First-principles data

When the titanium niobium carbide TiNb<sub>4</sub>C<sub>4</sub> (C2/m) is calculated with r²SCAN, the E<sub>f</sub> is -0.77 eV atom⁻¹.
When the calcium silver germanide CaAgGe (P-62m) is calculated with r²SCAN, the E<sub>f</sub> is -0.45 eV atom⁻¹.
We ran r2SCAN+rVV10 on the rubidium scandium bromide RbScBr<sub>3</sub> (P6<sub>3</sub>/mmc) and found that its E<sub>f</sub> is -1.88 eV atom⁻¹.
When Sn<sub>16</sub>O<sub>31</sub>Te (Fmm2) (nonmagnetic calculation) is calculated with r2SCANh, the E<sub>f</sub> is -1.69 eV atom⁻¹.
When skippenite (Bi<sub>2</sub>TeSe<sub>2</sub>) is calculated with r2SCAN+D4, the E<sub>f</sub> is -0.35 eV atom⁻¹. In experiments on it, the formation enthalpy is -128 kJ/mol.
When Ruddlesden-Popper Ba<sub>2</sub>SnO<sub>4</sub> is calculated with r²SCAN, the E<sub>f</sub> is -2.61 eV atom⁻¹.
When In8SbAs7 (F-43m) is calculated with r²SCAN, the E<sub>f</sub> is -0.36 eV atom⁻¹.
We ran r²SCAN on melilite-type Ca<sub>2</sub>MgGe<sub>2</sub>O<sub>7</sub> and found that its E<sub>f</sub> is -2.57 eV atom⁻¹.